Simulation summary

Formula; Space group; Theory; Result
CsYZnTe₃; No. 63; hybrid DFT (HSE06); calculated band gap 2.1 eV
KNa₂PS₄; No. 114; DFT (r2SCAN); net magnetic moment 0.0 μB/atom